compound & space group & method & average volume per atom [Å³/atom] \\
\hline
ZrHg2Sb & I-4m2 & DFT-LDA & 21.1 \\
Sr4Ca2SnGeSe8 & C2/m, no. 12 & r2SCAN meta-GGA & 28.4 \\